DFT results

Calculations on a neutral Liᵢ center in SnSi₂Ge₃ [P3m1] (24-atom cell) with rSCAN (remark: doubtful) yield an electronic density of states near the Fermi level (within about 0.4 eV) of 0.150 states/eV per atom.